1. InSbF6 (C2/m), sheared by +0.75% between the [100] and [010] axes: SevenNet-l3i5+D3(BJ) (machine-learned potential) τ -0.199 GPa
2. In2TiF6 (C2/m), sheared by +3% between the [001] and [010] axes: DFT-LDA (remark: doubtful: the cells may differ in a second way, such as a distortion that only some of them made, so their differences needn't come from the stated change) τ -0.165 GPa
3. AgF2H (P63/mmc), sheared by +3% between the [1-100] and [0001] axes: rev-vdW-DF2 τ 0.124 GPa